CCSD(T)//ωB97X-D3(BJ) predicts that the gas-phase dissociative ionization e⁻ + NEtMe2 → NMe2⁺ + C2H5 + 2 e⁻ (parent molecule: ethyldimethylamine) (remark: a ground state's spin is unsure; the ion is taken intact, though it has a lower isomer) has an Eth (thermochemical, 0 K) of 12.25 eV.